At the HSE06@PBE level, CaB2SnO6 (R-3) shows a theoretical bandgap energy of 5.46 eV.

According to PBE+D3(BJ), orthorhombic ordered W0.25Mo0.75S2 (No. 44) (-1.2% biaxial strain in the (010) plane) has a theoretical bandgap energy of 0.83 eV.